Computed values

InGaZnO$_4$ (amorphous, quench rate = 270 K/ps), O atom (bonded to 2 In and 2 Ga; 3.82 Å from the defect) at interstitial H (charge -1; as a hydroxyl; nearest metals In at 2.6 Å, In at 2.7 Å, Ga at 2.8 Å, In at 2.8 Å and In at 3.0 Å) by LAK on r2SCAN geometries (remark: such values missed their lab check; a learned potential made the glass; metals trap two of the electrons, and in HSE06 such forms are almost never as stable as charge +1; includes a lasting rearrangement of the glass) → ¹⁷O quadrupole coupling C_Q (eQV_zz/h) 3.30 MHz
In-Ga-Zn oxide (amorphous, 1:1:4 metal atomic ratio), O atom (bonded to 4 Zn; 3.11 Å from the defect) at an O vacancy holding one H (charge -1; as H on metal; the missing O was bonded to 1 Ga and 2 Zn; nearest metals Zn at 1.6 Å, Zn at 1.7 Å, Zn at 2.1 Å, Zn at 2.2 Å and Zn at 3.3 Å) by HSE06 on r2SCAN geometries (remark: such values missed their lab check; a learned potential made the glass; it may ionize in a larger cell; metals trap two of the electrons, and in HSE06 such forms are almost never as stable as charge +1; includes a lasting rearrangement of the glass) → ¹⁷O quadrupole coupling C_Q (eQV_zz/h) 3.42 MHz
amorphous In-Ga-Zn oxide (In:Ga:Zn = 5:1:6), O atom (bonded to 3 In and 1 Ga at 1.88 to 2.26 Å), defect-free, quenched sample 4 by r2SCAN with semicore states (remark: such values missed their lab check; a learned potential made the glass) → ¹⁷O quadrupole coupling C_Q (eQV_zz/h) -1.96 MHz
a-In-Zn-O (cation ratio In:Zn = 5:1), O atom (bonded to 3 In; 3.49 Å from the defect) at interstitial H (charge +1; as a hydroxyl; nearest metals In at 2.5 Å, In at 2.7 Å, In at 2.8 Å, In at 2.8 Å and In at 2.9 Å) by HSE06 on r2SCAN geometries (remark: such values missed their lab check; a learned potential made the glass) → ¹⁷O quadrupole coupling C_Q (eQV_zz/h) 5.03 MHz
amorphous Ga-Zn oxide (Ga:Zn = 2:1), O atom (bonded to 1 Ga and 3 Zn at 1.97 to 2.26 Å), defect-free, quenched sample 2 by HSE06 on r2SCAN geometries (remark: such values missed their lab check; a learned potential made the glass) → ¹⁷O quadrupole coupling C_Q (eQV_zz/h) 2.93 MHz
In-Ga-Zn oxide (amorphous, 3:1:2 metal atomic ratio), O atom (bonded to 1 In, 1 Ga and 1 Zn; 3.33 Å from the defect) at interstitial H (charge -1; as H on metal; nearest metals Zn at 1.7 Å, In at 2.0 Å, Ga at 2.9 Å, Zn at 2.9 Å and Zn at 3.2 Å) by HSE06 on r2SCAN geometries (remark: such values missed their lab check; a learned potential made the glass; usually not the lowest form at this charge) → ¹⁷O quadrupole coupling C_Q (eQV_zz/h) 5.61 MHz
a-In-Zn-O (cation ratio In:Zn = 1:2), O atom (bonded to 4 Zn; 3.18 Å from the defect) at an O vacancy holding two H (charge +2; as one H on metal and a hydroxyl; the missing O was bonded to 2 In and 2 Zn; nearest metals Zn at 1.9 Å, In at 2.0 Å, In at 2.3 Å, Zn at 3.0 Å and Zn at 3.5 Å) by r2SCAN meta-GGA (remark: such values missed their lab check; a learned potential made the glass; the sign means little, as η is near 1) → ¹⁷O quadrupole coupling C_Q (eQV_zz/h) 1.87 MHz, electric-field-gradient (EFG) asymmetry η 0.94
In-Ga-Zn oxide (amorphous, 1:3:6 metal atomic ratio), O atom (bonded to 1 In and 2 Zn at 1.91 to 2.07 Å), quenched structure 4, no defects by HSE06 on r2SCAN geometries (remark: such values missed their lab check; a learned potential made the glass) → ¹⁷O quadrupole coupling C_Q (eQV_zz/h) 4.90 MHz
a-Ga-Zn-O (cation ratio Ga:Zn = 1:2), O atom (bonded to 1 Ga and 2 Zn; 2.81 Å from the defect) at an O vacancy (charge +2; the missing O was bonded to 2 Ga and 2 Zn; nearest metals Zn at 1.6 Å, Zn at 2.1 Å, Ga at 2.4 Å, Ga at 2.9 Å and Zn at 3.1 Å) by r2SCAN meta-GGA (remark: such values missed their lab check; a learned potential made the glass; includes a lasting rearrangement of the glass) → ¹⁷O quadrupole coupling C_Q (eQV_zz/h) 3.59 MHz, electric-field-gradient (EFG) asymmetry η 0.55
amorphous In-Ga-Zn oxide (In:Ga:Zn = 1:4:1), O atom (bonded to 2 In and 1 Ga at 1.93 to 2.27 Å), defect-free, quenched sample 2 by r2SCAN with semicore states (remark: such values missed their lab check; a learned potential made the glass) → ¹⁷O quadrupole coupling C_Q (eQV_zz/h) 4.71 MHz
In-Ga-Zn oxide (amorphous, 1:1:2 metal atomic ratio), O atom (bonded to 2 In and 2 Zn; 3.26 Å from the defect) at interstitial H (charge -1; as H on metal; nearest metals Zn at 1.7 Å, In at 2.0 Å, Zn at 2.5 Å, Ga at 3.1 Å and Zn at 3.1 Å) by r2SCAN meta-GGA (remark: such values missed their lab check; a learned potential made the glass; usually not the lowest form at this charge) → ¹⁷O quadrupole coupling C_Q (eQV_zz/h) -3.93 MHz, electric-field-gradient (EFG) asymmetry η 0.59
a-In-Zn-O (cation ratio In:Zn = 1:3), O atom (bonded to 4 Zn; 3.61 Å from the defect) at interstitial H (charge +1; as a hydroxyl; nearest metals Zn at 2.5 Å, Zn at 2.5 Å, Zn at 2.6 Å, Zn at 2.6 Å and Zn at 2.6 Å) by r2SCAN meta-GGA (remark: such values missed their lab check; a learned potential made the glass; includes a lasting rearrangement of the glass) → ¹⁷O quadrupole coupling C_Q (eQV_zz/h) -2.11 MHz, electric-field-gradient (EFG) asymmetry η 0.43
amorphous In-Ga-Zn oxide (In:Ga:Zn = 4:1:1), O atom (bonded to 3 In and 1 Ga; 2.52 Å from the defect) at an O vacancy holding one H (charge -1; as H on metal; the missing O was bonded to 4 In; nearest metals In at 1.8 Å, In at 2.0 Å, In at 2.6 Å, In at 2.8 Å and In at 3.4 Å) by LAK on r2SCAN geometries (remark: such values missed their lab check; a learned potential made the glass; it may ionize in a larger cell; metals trap two of the electrons, and in HSE06 such forms are almost never as stable as charge +1) → ¹⁷O quadrupole coupling C_Q (eQV_zz/h) -1.85 MHz
amorphous In-Zn oxide (In:Zn = 1:5), O atom (bonded to 2 In and 2 Zn; 3.42 Å from the defect) at an O vacancy (charge 0; the missing O was bonded to 3 In; nearest metals In at 1.8 Å, In at 1.9 Å, In at 2.3 Å, Zn at 3.1 Å and Zn at 3.2 Å) by HSE06 on r2SCAN geometries (remark: such values missed their lab check; a learned potential made the glass) → ¹⁷O quadrupole coupling C_Q (eQV_zz/h) 3.69 MHz
a-In-Ga-O (cation ratio In:Ga = 3:1), O atom (bonded to 3 In and 1 Ga; 3.27 Å from the defect) at interstitial H (charge +1; as a hydroxyl; nearest metals In at 2.6 Å, In at 2.6 Å, Ga at 2.8 Å, In at 2.8 Å and In at 3.2 Å) by HSE06 on r2SCAN geometries (remark: such values missed their lab check; a learned potential made the glass; includes a lasting rearrangement of the glass) → ¹⁷O quadrupole coupling C_Q (eQV_zz/h) -2.13 MHz
a-Ga-Zn-O (cation ratio Ga:Zn = 5:1), O atom (bonded to 3 Ga at 1.85 to 1.97 Å) (the lower in coupling of 2 such), quenched structure 2, no defects by LAK on r2SCAN geometries (remark: such values missed their lab check; a learned potential made the glass) → ¹⁷O quadrupole coupling C_Q (eQV_zz/h) 5.36 MHz